DFT results

| Compound | Space group | Method | m*$_{DOS}$ (electrons) [m_0] | Effective conduction band density of states (300 K) [cm⁻³] | gap to the next-higher conduction band in the same spin channel [eV] | Effective mass of holes [m_0] | Hole density-of-states effective mass [m_0] | N$_{V}$ (300 K) [cm⁻³] |
|---|---|---|---|---|---|---|---|---|
| ordered Na$_{0.5}$Li$_{0.5}$FeSi$_{2}$O$_{6}$ | No. 5 | r2SCAN+U | 22 | 2.6e+21 | 0.00 | 3.6 | 4.3 | 2.3e+20 |